amorphous HfO<sub>2</sub> (6.7 OH per nm²) after substitution of Cl for OH at 1.7 per nm², recoil ejection of Hf from the surface, kick along the outward normal to the Hf atom, which has 6 Hf-O and 1 Hf-Cl bonds to the surface and lies 3.57 Å below the highest atom, 1.19 nm² cell at 0 K, one trajectory after a recoil of 12.68 eV, the departing fragment being the kicked atoms with any ligands that hung on them, less any that have broken away; r2SCAN molecular dynamics (remark: may be off, as the trajectory didn't conserve energy well; a learned potential made the glass); restoring force acting on the outgoing fragment, t = 293.36 fs: -0.22 eV/Å; restoring force acting on the outgoing fragment, t = 351.57 fs: 1.54 eV/Å; restoring force acting on the outgoing fragment, t = 439.08 fs: -0.83 eV/Å; restoring force acting on the outgoing fragment, t = 550.73 fs: -1.10 eV/Å; restoring force acting on the outgoing fragment, t = 613.55 fs: 4.90 eV/Å